Computed values

1. LiBaAgHfS4 (P-42c): r2SCAN calculated band gap 2.14 eV
2. CoAgNi6 (P2/m): HSE12s density of states within about 0.2 eV of the Fermi level 0.179 states/eV per atom, spin polarisation near the Fermi level 2.62 %, largest spin moment on one atom 2.334 μB
3. MgAgCd2Te4 (Ama2): r2SCAN+SOC density of states within about 0.4 eV of the Fermi level 0.432 states/eV per atom
4. perovskite SrVO3: PBEsol density of states within about 0.2 eV of the Fermi level 0.321 states/eV per atom, spin polarisation near the Fermi level 10.67 %
5. C4H5NO3 (P212121), at 2 GPa: r2SCANh calculated band gap 5.45 eV
6. Ag3Ga2 (P-3m1): r2SCAN calculated band gap 0.00 eV
7. Sn3SiO8 (C222): BLYP calculated smallest direct gap 1.935 eV
8. Cs3AuGe4 (Pmmn), -1.5% axial strain along [010] at fixed cross-section: LDA hole mass (harmonic mean over directions) 0.442 m_e
9. WAlO4 (C2/m): r2SCAN density of states within about 0.4 eV of the Fermi level 0.367 states/eV per atom, energy relative to the P21/c order 24.80 meV/atom
10. ZrTa3Ga2 (Fmm2): PET-OMAD-S (machine-learned potential) bulk modulus 157 GPa
11. AlGaSSe2 (P43): PBEsol volume 27.1 Å³/atom
12. Ca3GeSe4 (P4/mmm): PBEsol bulk modulus 55 GPa
13. Ag2SiS3 (Cc): HSE06 calculated smallest direct gap 2.575 eV
14. BaSb3 (P21/c): r2SCAN mean distance from the Sb site to its first shell of neighbours 2.852 Å
15. TlHgSbBr6 (P312): HSE06 calculated smallest direct gap 2.939 eV, hole mass (harmonic mean over directions) 1.660 m_e
16. anti-ThCr2Si2-type Dy2BiO2, under 10 GPa pressure: PBEsol+SOC density of states within about 0.2 eV of the Fermi level 2.111 states/eV per atom, largest spin moment on one atom 4.677 μB, largest orbital moment on one atom, in size 2.829 μB